Simulation summary

With PBEsol+D3, we obtain for a slab cut parallel to the (110) plane of magnesium metagermanate (t ≈ 8 Å, outermost O atoms replaced with Se) (remark: doubtful) a work function of 4.83 eV.
With DFT (PBEsol), we obtain for ordered VNi4Al0.5Ga0.5 (P-1) (remark: doubtful: it relaxed to a cell whose proportions differ from the given one's by over 8%) a DOS near E_F (about ±0.4 eV) of 0.851 states/eV per atom, a G_VRH of 83.39 GPa, a polycrystalline Young's modulus (Hill) of 221.3 GPa, a highest Γ-point phonon frequency of the simulation cell of 397.1 cm^-1, an energy of mixing ΔE_mix (reference states: VNi4Al and VNi4Ga, both in space group C2/m) of -2.617 meV per atom and a Voigt-Reuss-Hill Poisson ratio ν_VRH of 0.327.
With hybrid DFT (HSE06), we obtain for the (100) face of ordered In0.8Al0.2P0.8As0.2 (I-4m2) (4.1 Å thick film) an ionization energy of 5.63 eV.
With hybrid DFT (HSE06), we obtain for the (001) face of BaIrAs2 (Cmcm) (11.3 Å thick film) a work function of 3.34 eV.